Crystal & Space group & Method & Remark & Calculated band gap E$_g$ [eV] & experiment \\
\hline
h-BN & P63/mmc & hybrid DFT (HSE06) & - & 5.52 & band gap 6.4 eV (hexagonal, approximate) \\
Nb4WSi3 & I4/mcm & DFT (r2SCAN) & - & 0.00 & - \\
CaY$_4$S$_6$ & Cmcm, no. 63 & hybrid DFT (HSE06) & - & 0.00 & - \\
K$_2$InPuF$_8$ & I-4m2, no. 119 & hybrid DFT (HSE06) & - & 2.91 & - \\
Ag(O2)F & C2221 & hybrid DFT (HSE06) & - & 2.32 & - \\
KSbI$_4$ & C2/m, no. 12 & r²SCAN+rVV10 & - & 1.68 & - \\
Ti$_2$SbSe$_2$ & R-3m, no. 166 & hybrid DFT (HSE06) & - & 0.00 & - \\
Sm$_3$OSF$_5$ & Pm, no. 6 & hybrid DFT (HSE06) & 4f levels left out & 4.70 & - \\